| Compound | System | Theory | Remark | Result |
|---|---|---|---|---|
| dissociation of adsorbed Co(cyclo[C(CHCH3)CHCHCHCH]) into Co* and cyclo[C(CHCH3)CHCHCHCH]* on Co(0001) | - | optB88-vdW//rev-vdW-DF2 | this method puts whole depositions too far uphill | surface reaction energy ΔE, each adsorbate in its own cell -0.15 eV |
| N2(a) → 2 N(a) over Ru(0001) | - | rev-vdW-DF2 | not checked against measurements | surface reaction energy ΔE, each adsorbate in its own cell -1.69 eV |
| Ir(111) + 5.9 Cl nm⁻² (terrace) | etch step *IrCl2 + *Cl → IrCl3(g) (the Ir is an adatom, and takes Cl from the terrace), periodic surface cell, 1.02 nm² in area | rev-vdW-DF2//r2SCAN+rVV10 | not checked against measurements | energy of reaction to the adsorbed products, desorption energy not included -0.26 eV; reaction energy to the adsorbed product in its most stable configuration found -0.33 eV |
| W(110) (clean surface) | reaction SiMe3Cl → SiMe3* + Cl* (SiMe3Cl = chlorotrimethylsilane), 1.13 nm² of surface per supercell | optB88-vdW//r2SCAN+rVV10 | not checked against measurements | ΔE, separated reactants → adsorbed products, annealed surface -1.98 eV |
| Cu(100) (clean surface) | reaction HfCl4 → HfCl3* + Cl*, 1.01 nm² of surface per supercell | optB88-vdW//r2SCAN+rVV10 | not checked against measurements | energy change of reaction from isolated reactants to adsorbed products -0.94 eV |
| dissociation of adsorbed W(CH3)5 into adsorbed W(CH3)4 and CH3 on the Si-terminated (112) surface of tetragonal WSi2 | - | r2SCAN+rVV10//rev-vdW-DF2 | this method puts whole depositions too far uphill | surface reaction energy ΔE, each adsorbate in its own cell -2.32 eV |
| reaction Rh(EtCp)* + H* → Rh* + EtCpH* on Rh(111) | EtCpH: 1-ethylcyclopentadiene | optB88-vdW//rev-vdW-DF2 | this method puts whole depositions too far uphill | surface reaction energy ΔE, each adsorbate in its own cell 0.78 eV |
| the reaction SiHCl* → SiH* + Cl* on Si-terminated TiSi(210) (axes b < c < a) | - | optB88-vdW//rev-vdW-DF2 | not checked against measurements | surface reaction energy ΔE, each adsorbate in its own cell -0.03 eV |
| decomposition of adsorbed CC(O)CC(C)O to adsorbed CC(C)O and adsorbed CCO on the Mo(321) surface | - | r2SCAN+rVV10//rev-vdW-DF2 | not checked against measurements | surface reaction energy ΔE, each adsorbate in its own cell -0.18 eV |
| CoH(PF3)3* dissociation into CoH(PF3)2* and PF3* on the Co/Si-terminated CoSi(100) surface | - | optB88-vdW//rev-vdW-DF2 | this method puts whole depositions too far uphill | surface reaction energy ΔE, each adsorbate in its own cell -1.24 eV |
| SiHCl(ads) → SiCl(ads) + H(ads) on Ni-terminated δ-Ni2Si(100) (axes b < a < c) | - | optB88-vdW//rev-vdW-DF2 | not checked against measurements | surface reaction energy ΔE, each adsorbate in its own cell 0.12 eV |
| amorphous Ta2O5 surface bearing 4.7 OH groups per nm² | reaction Ru(tmm)(CO)3 → Ru(tmm)(CO)2* + CO (Ru(tmm)(CO)3 = tricarbonyl(trimethylenemethane)ruthenium) at a full inhibitor layer of butanethiol (bound by BuSH + OH* → C4H9S* + H2O; 3.1 per nm²), less one molecule per cell,, 1.27 nm² of surface per supercell | HSE06-D3(BJ)//r2SCAN+rVV10 | not checked against measurements; one patch of a glass that a learned potential made; the slab has a lower form | energy change of reaction from isolated reactants to adsorbed products 0.56 eV; overall energy change of reaction from isolated reactants to isolated products 0.89 eV |
| reaction TiCpCl2* → TiCpCl* + Cl* on Al-terminated Al3Ti(110) | - | optB88-vdW//rev-vdW-DF2 | this method puts whole depositions too far uphill | surface reaction energy ΔE, each adsorbate in its own cell 0.24 eV |
| Si(100)-(2×1), with one H on each dimer atom | reaction Si-H* + Mo(C6H6)2 → Si-Mo(C6H6)(C6H6·H)*, 1.18 nm² cell | HSE06-D3(BJ)//r2SCAN+rVV10 | not checked against measurements; a structure isn't fully relaxed | energy change of reaction from isolated reactants to adsorbed products -0.55 eV |
| surface decomposition of SiClI3* to SiClI2* + I* on the Si termination of NiSi2(111) | - | RPBE//rev-vdW-DF2 | not checked against measurements | surface reaction energy ΔE, each adsorbate in its own cell -1.14 eV |
| amorphous Al2SiO5 | reaction Si-O + NH3 → Si-NH2 + H-O of one molecule with one Si-O bond, at one 1.57 Å bond picked as typical, with the attacked Si bonded to 4 O, and the leaving O to 1 Si and 1 Al at an angle of 162° to the bond | r2SCAN+rVV10 | this method missed its lab check on reaction energies; a learned potential made the glass; other bonds change too; the search is unsure in glasses with a metal; the attacked bond doesn't fully break | ΔrE relative to the infinitely separated molecule and glass, negative if exoergic 0.89 eV |
| amorphous Si3N4 with 4.3 NH2 and 4.3 NH per nm² | reaction Mo(CO)6 → Mo(CO)5* + CO, 1.16 nm² cell | HSE06-D3(BJ)//r2SCAN+rVV10 | not checked against measurements; its edge-sharing tetrahedra may be unusually reactive; one patch of a glass that a learned potential made; the slab has a lower form | energy change of reaction from isolated reactants to adsorbed products -0.56 eV; overall energy change of reaction from isolated reactants to isolated products -0.20 eV; energy of desorption of the volatile product 0.35 eV |
| 4H-SiC(0001):H (one Si–H bond per topmost Si) | reaction Si-H* + SiMe3(NMe2) → Si-SiMe3* + HNMe2 (SiMe3(NMe2) = (dimethylamino)trimethylsilane), 0.98 nm² of surface per supercell | HSE06-D3(BJ)//r2SCAN+rVV10 | not checked against measurements; on the hexagonally stacked one of this polytype's two terraces | energy change of reaction from isolated reactants to adsorbed products 0.17 eV; overall energy change of reaction from isolated reactants to isolated products 0.52 eV; energy of desorption of the volatile product 0.35 eV |
| surface reaction TaF5* + Al* → TaF4* + AlF* on the Al-terminated Al3Ta(110) surface | - | rev-vdW-DF2 | this method puts whole depositions too far uphill | surface reaction energy ΔE, each adsorbate in its own cell 0.10 eV |
| the reaction Ti(NH3)I4* → Ti(NH2)I4* + H* on N/Ti-terminated TiN(100) | - | RPBE//rev-vdW-DF2 | this method puts whole depositions too far uphill | surface reaction energy ΔE, each adsorbate in its own cell 0.73 eV |
| decomposition C2H5* → C2H4* + H* over MnP-structured RhSi (011), Si termination, axes b < a < c | - | rev-vdW-DF2 | not checked against measurements | surface reaction energy ΔE, each adsorbate in its own cell 0.59 eV |
| amorphous Al2O3 surface bearing 7.2 OH groups per nm² | reaction [C5HF6O2]* + MoO2Cl2 → Cl* + [C5HF6O2]MoO2Cl at a full inhibitor layer of hexafluoroacetylacetone (enol) (bound by Hhfac + OH* → C5HO2F6* + H2O; 2.7 per nm²), less one molecule per cell,, 1.11 nm² of surface per supercell | HSE06-D3(BJ)//r2SCAN+rVV10 | not checked against measurements; one patch of a glass that a learned potential made; the slab has a lower form | overall energy change of reaction from isolated reactants to isolated products 0.95 eV |
| the reaction MoON* → MoN* + O* on Mo/N-terminated β-Mo2N(001) | - | r2SCAN+rVV10//rev-vdW-DF2 | this method puts whole depositions too far uphill | surface reaction energy ΔE, each adsorbate in its own cell 0.92 eV |
| SiH3CH2CHCH2* dissociation into CH2CHCH2* and SiH3* on the Ni/Si-terminated NiSi(111) surface | - | rev-vdW-DF2 | not checked against measurements | surface reaction energy ΔE, each adsorbate in its own cell -1.02 eV |